{"formula": "Al4InN5", "sg": "Imm2", "case": "neutral aluminum self-interstitial (Al_i), 50 atoms per supercell, pure elements as reference", "xc": "optB88-vdW", "remark": "doubtful: it includes the strain energy of another functional's geometry", "defect formation enthalpy ΔHf [eV]": 5.21}